## amorphous 1:4:1 indium-gallium-zinc oxide, O atom (bonded to 1 In, 2 Ga and 1 Zn at 1.84 to 2.27 Å), defect-free, melt-quenched sample 5
r2SCAN results
remark: such values missed their lab check; a learned potential made the glass
NQCC C_Q for ¹⁷O: -2.84 MHz
EFG asymmetry parameter η: 0.56

## α-cristobalite SiO2(101) surface with 2.4 OSi(CH3)3 and 2.4 OH groups per nm², surface O atom (bonded to H and Si, and to Sn of the adsorbate; 3.3 Å below the adsorbate-free surface's top heavy atom) beside intact adsorbed SnCl4, surface concentration Γ = 0.61 nm⁻²
r²SCAN+rVV10 results
remark: one of several forms of this termination
O–H bond length: 0.97 Å
O–Si bond length: 1.67 Å
interatomic distance of the O-Sn bond (substrate to adsorbate): 2.40 Å

## intermediate 2 of the F⁻-induced Si-Si bond cleavage of Si(SiH3)F2-SiH3, a cluster model of silicon, in water, 6 further explicit waters, etchant at 1 mol/L, associative path; at this point: with the bond broken and a new group on the center
ωB97M-V/SMD//B3LYP-D4 results
IAO net charge q(Si) of the central atom: 1.64 e
IAO charge on the leaving Si: -0.26 e
Wiberg index of the Si–O bond just formed: 0.59

## amorphous Si2N2O with 1.7 NH2, 3.4 OH and 3.4 NH per nm², etch step (*NH)2(*O)SiF + HF(g) + NH3(g) → (*NH)2SiF2 + *OH + NH3(g) (HF breaking the Si-O back bond, with NH3 as the proton's relay), at the Si that starts bonded to F at 1.59, O at 1.64, N at 1.69 and N at 1.71 Å, whose 1.64 Å bond breaks, 1.18 nm² cell
r²SCAN+rVV10 results
remark: a proton is already shared or passed in the adsorbed state; one patch of a glass that a learned potential made; one site of one small amorphous model; the surface is metastable, as it has a lower form
ZPE correction to the activation energy from the adsorbed state: 0.12 eV
E_coads(with ZPE) − E_coads(without ZPE) for both molecules before reaction: 0.13 eV

## single Re adatom on clean GaN(10-10)
rev-vdW-DF2 results
remark: the same calculation in r2SCAN+rVV10 missed its lab check on metal adatoms; the adatom is metastable, as it's lower once it enters or rearranges the surface
adsorption energy relative to the free atom (negative = bound): -3.683 eV

## Y adatom on θ-TaN(0001) with 1 ML NH at the next N sites
transition-state theory on rev-vdW-DF2 results
remark: the same calculation in r2SCAN+rVV10 missed its lab check on barriers; it has partly or wholly broken a bond of the surface; an idealized termination; the prefactor is assumed, and may be tenfold off
adatom hop rate per path along the easy diffusion direction at 25 °C: 1.8e-11 s⁻¹
adatom hop rate per path along the easy diffusion direction at 100 °C: 1.2e-06 s⁻¹
adatom hop rate per path along the easy diffusion direction at 250 °C: 0.41 s⁻¹
adatom hop rate per path along the easy diffusion direction at 400 °C: 520 s⁻¹

## wurtzite AlN with Be on 25% of the cation sites and Ti on 25% of the cation sites, stress-free, one quasi-random Al24Be12Ti12N48 cell, lowest unconstrained path found for polarization reversal in 48 formula units
PBEsol results
remark: not checked against measurements
barrier height for polarization switching: 52.0 meV per formula unit

## β-trisilicon tetranitride, Si-site vanadium, charge -1, spin 1, about Cs symmetry, nucleus: Si with 4 N at 1.68 to 1.74 Å, 3.07 Å from the atom with the most spin
r²SCAN on HSE06 geometries results
remark: the isotropic part lacks core polarization
²⁹Si isotropic hyperfine coupling constant: -8.71 MHz
axial spin-dipolar term b of the ²⁹Si A-tensor (A∥ = a_iso + 2b): -0.76 MHz